Computed values

Within DFT-r2SCAN, N_i (q = 0) in Fe-Rh compound FeRh4 in I4/mmm (cell size N_atoms = 25) (remark: not the ground state) is found to have a maximum displacement of a host atom from its unrelaxed position of 0.182 Å.

ruthenium monoboride in I41md was studied in DFT-r2SCAN, where its DOS within ~0.2 eV of EF equals 0.611 states/eV per atom and its average Fermi velocity equals 3.264 10⁵ m/s.

Within DFT-r2SCAN, CsH6KSi(110) surface in F-43m (d_slab = 11.4 Å) is found to have an E_vac − E_VBM of 4.45 eV.

Within PBEsol+DMFT, HfZr2Au2NiAl3 in Amm2 is found to have a calculated energy band gap of 0.00 eV.

HfSSe3Sn in Pm was studied in r²SCAN+D3(BJ), where its cell volume per atom equals 25.4 Å³/atom.

Ge_Si (site 2 of 3) in lanthanum platinum nickel silicide (La2Pt3NiSi4) in C222 (1 out of 12) was studied in r²SCAN+SOC (remark: doubtful: it includes the strain energy of another functional's geometry), where its energy of substitution equals 0.45 eV.

Within DFT-r2SCAN, the Ru-Ni-Cu compound RuNi2Cu in Cm is found to have a DOS within ~0.4 eV of EF of 1.108 states/eV per atom, a near-EF spin polarization of -29.24 % and a largest atomic spin magnetic moment of 0.772 μB.

The (10-10) surface of lanthanum indium germanide (La3In2Ge) in P-3m1 (d_slab = 18.6 Å) was studied in DFT-PBEsol, where its DOS within ~0.2 eV of EF equals 0.769 states/eV per atom.

The (110) surface of scandium nickel silicide (Sc2Ni6Si) in C2/m (d_slab = 8.6 Å) was studied in DFT-r2SCAN, where its surface formation energy equals 2.24 J m-2.

Within DFT-HSE06, lithium rhenium iodide (Li2ReI6) in P-31m (remark: not the ground state) is found to have a calculated energy band gap of 2.17 eV.

Within SOGGA, Pb substituting for Ni in NiO in R-3m (1 in 14) is found to have a total spin moment ms of the cell of 2.001 μB and a largest atomic spin magnetic moment of 1.292 μB.

Within r²SCAN+SOC, V_Ta (q = 0) (site 3 of 5) in C2N2Nb3Ta5 in P3m1 (cell size N_atoms = 48) is found to have a DOS within ~0.4 eV of EF of 0.380 states/eV per atom.

Within DFT-PBEsol, the (100) surface of YCo4Sn6 in I-42m (9.9 Å film) is found to have a surface formation energy of 1.42 J m-2.

Within DFT-HSE06, the (001) surface of TiV3 in P4/nmm (12.5 Å film) is found to have a DOS within ~0.2 eV of EF of 1.162 states/eV per atom.

Within vdW-DF, LuScV3O8 in Cm (remark: doubtful: it includes the strain energy of another functional's geometry) is found to have a formation energy referenced to the C2/m phases of Sc2V3O8 and Lu2V3O8 of 4.087 meV/atom.

The (11-20) surface of sodium beryllium antimonide (NaBeSb) in P63/mmc (d_slab = 4.1 Å) was studied in DFT-r2SCAN, where its E_vac − E_VBM equals 4.51 eV.

Within r²SCAN+D3(BJ), a neutral Hf vacancy in HfZrSe3Te in P-3m1 (36-atom cell, from the pure elements) is found to have a ΔEf of 8.05 eV.

Cd2Sc3Ag in P4/mmm was studied in DFT-PBEsol, where its calculated energy band gap equals 0.00 eV.

Ge2MoSi4Ta2 in C2 was studied in DFT-r2SCAN, where its minimum distance between any two atoms equals 2.527 Å.

V_Rh (q = 0) in rhodium indium phosphide (Rh2InP) in Pmmn (supercell size: 32 atoms, reference: pure elements) was studied in DFT-r2SCAN, where its ΔEf equals 1.80 eV.

Within HSE12s+SOC, the (110) surface of nickel copper antimonide (Ni2CuSb) in Fm-3m (d_slab = 4.2 Å) (remark: doubtful: it includes the strain energy of another functional's geometry) is found to have a surface formation energy of 1.22 J m-2.

W_Zr in zirconium in Fm-3m (1 out of 27) was studied in DFT (LDA), where its DOS within ~0.4 eV of EF equals 1.513 states/eV per atom.

Within r²SCAN+rVV10, Li_Al (site 1 of 3) in h-Al2Ti (1 out of 24) (remark: doubtful: it includes the strain energy of another functional's geometry) is found to have an energy of substitution of 0.84 eV.

Mg3CdSe4 in P-43m was studied in WC, where its effective mass of electrons equals 0.16 m₀.